First-principles data

Within HSE06 hybrid DFT, the (010) facet of ZnBeTe2 (Pna2_1) (4.1 Å thick film) is found to have an ionisation energy of 6.31 eV.
Within HSE06 hybrid DFT, the (100) facet of SnHgCs2Te4 (I-42m) (9.0 Å thick film) is found to have an ionisation energy of 5.62 eV.
Within r2SCAN+D3(BJ), a 2D form of AlInSe3 (R3m) (2-layer stack) (remark: doubtful) is found to have an ionisation energy of 6.52 eV.
A 2D form of GaIn7Se8 was studied in r2SCAN+D3(BJ) (remark: doubtful), where its ionisation energy equals 6.22 eV.
The (001) facet of BiLuO4 (P2/c) (8.1 Å thick film) was studied in HSE06 hybrid DFT, where its ionisation energy equals 8.47 eV.
A 2D form of SnKFI2 (P2_1/m) (1L) was studied in HSE06+D3, where its ionisation energy equals 6.00 eV.
The (100) surface of Ca3Ag2F8 (P2/m) (13.3 Å film) was studied in HSE06 hybrid DFT (remark: doubtful: the cell may not be fully relaxed), where its ionisation energy equals 6.79 eV.
Within N12-SX, the (010) facet of HgCd2SeTe2 (Cm) (4.5 Å thick film) is found to have an ionisation energy of 5.61 eV.
The (100) facet of AlSiP3 (Pnma) (5.9 Å thick film) was studied in MS0 (remark: doubtful: the cells may differ in a second way, such as a distortion that only some of them made, so their differences needn't come from the stated change), where its ionisation energy equals 5.45 eV.
The (10-10) facet of β-sodium azide (7.4 Å thick film) was studied in rev-vdW-DF2, where its ionisation energy equals 4.10 eV.
A thin (11-20)-oriented layer of CrMgRbBr6 (roughly 10 Å in thickness, outermost Br sites occupied by I) was studied in DFT (PBEsol), where its ionisation energy equals 6.20 eV.
Within HISS, the (100) facet of BiMnS2Br (C2/m) (6.2 Å thick film) (remark: not the ground state) is found to have an ionisation energy of 5.39 eV.
Within DFT (PBEsol), the (010) surface of Cd3SeTe2 (Cc) (13.5 Å film) is found to have an ionisation energy of 5.34 eV.
Within DFT-LDA, the (010) facet of Ca5As4P4 (C2/m) (6.0 Å thick film) is found to have an ionisation energy of 3.53 eV.
A neutral H vacancy in a sheet of LaHI2 (64-atom cell) was studied in DFT (PBEsol), where its ionisation energy equals 4.18 eV.
The (010) facet of Cu2TlCsCl4 (I222) (7.9 Å thick film) was studied in DFT (PBEsol), where its ionisation energy equals 5.68 eV.